First-principles data

Calculations on trigonal PbGe11 [P3m1, trigonal] with GFN1-xTB (tight binding) yield a bulk modulus K of 64 GPa.